Within PBE0+SOC, Mg2SeTe (P3m1) is found to have a computed smallest direct gap of 3.022 eV. cubic CdBa<sub>2</sub>SeO<sub>6</sub> (Fm-3m, No. 225) was studied in hybrid DFT (HSE06), where its computed smallest direct gap equals 1.752 eV. triclinic Na<sub>2</sub>HPS<sub>4</sub> (P1, No. 1) was studied in sX-LDA, where its computed smallest direct gap equals 3.038 eV. Within B3PW91, rhombohedral Sn<sub>2</sub>CdZnO<sub>6</sub> (R3, No. 146) is found to have a computed smallest direct gap of 2.955 eV.